Computed values

r2SCAN meta-GGA gives a P–C defect pair (P_In–C_P) in InP (charge -1, C3v symmetry, atom: the defect's P, with 1 C and 3 P as neighbours) an Einstein frequency along the stiffest axis (all other atoms fixed) of 386 cm^-1, a second-highest vibrational wavenumber from the single-atom partial Hessian (all other atoms frozen) of 264 cm^-1 and an Einstein-oscillator wavenumber ν̃_E for one atom vibrating along its axis of smallest force constant in an otherwise rigid lattice of 264 cm^-1.